Calculated properties

Q: What does DFT-r2SCAN give for rhombohedral PtSc<sub>7</sub>Cl<sub>12</sub> (space group R-3)?
A: The energy above hull is 0.0 meV/atom, the cohesive energy is 4.61 eV/atom, the density is 3.25 g/cm³ and the formation energy with spin-orbit coupling is -2.140 eV/atom.

Q: What does DFT-r2SCAN give for cubic Na<sub>4</sub>Ag<sub>3</sub>BaF<sub>12</sub> (space group Im-3)?
A: The mean Bader basin volume (Na) is 7.3 Å³, the mean Bader basin volume (Ag) is 17.6 Å³, the mean Bader basin volume (Ba) is 23.0 Å³ and the mean Bader basin volume (F) is 14.5 Å³.